First-principles data

## ScZrTe4I (Pmm2, orthorhombic)
r2SCAN+rVV10 results
spectral width of the hyperbolic region: 0.00 eV
metric chroma (C*): 7
lightness index L*: 64
CIE a*: 3
CIE b*: -6
solar absorptance of a flat surface: 64 %

## Heusler LuNi2Sn
DFT-r2SCAN results
spectral width of the hyperbolic region: 0.00 eV
metric chroma (C*): 13
lightness index L*: 76
CIE a*: 6
CIE b*: 12
lowest principal plasma energy: 4.06 eV

## In3TaF6 (P-31m, trigonal)
r2SCAN+rVV10 results
spectral width of the hyperbolic region: 4.54 eV
metric chroma (C*): 1
lightness index L*: 84
CIE a*: 0.00
CIE b*: 1
lowest principal plasma energy: 1.06 eV

## AuGe2SbTe4 (Cmmm)
r2SCAN+rVV10 results
spectral width of the hyperbolic region: 0.00 eV
metric chroma (C*): 2
lightness index L*: 92
CIE a*: 0.00
CIE b*: -2
lowest principal plasma energy: 3.71 eV

## Ba2N (R-3m)
DFT-r2SCAN results
spectral width of the hyperbolic region: 0.33 eV
metric chroma (C*): 5
lightness index L*: 60
CIE a*: -4
CIE b*: -2
lowest principal plasma energy: 0.60 eV

## YRu2B2 (Fddd, orthorhombic)
DFT-r2SCAN results
spectral width of the hyperbolic region: 0.00 eV
metric chroma (C*): 5
lightness index L*: 77
CIE a*: -1
CIE b*: 5
lowest principal plasma energy: 1.70 eV

## Zr2TiBeN (Cmcm, orthorhombic)
r2SCAN+rVV10 results
spectral width of the hyperbolic region: 0.00 eV
metric chroma (C*): 10
lightness index L*: 78
CIE a*: -1
CIE b*: 10
lowest principal plasma energy: 2.45 eV

## Li2Cd2Zn (R-3m, rhombohedral)
DFT-r2SCAN results
spectral width of the hyperbolic region: 0.00 eV
metric chroma (C*): 7
lightness index L*: 81
CIE a*: 5
CIE b*: 4
lowest principal plasma energy: 6.30 eV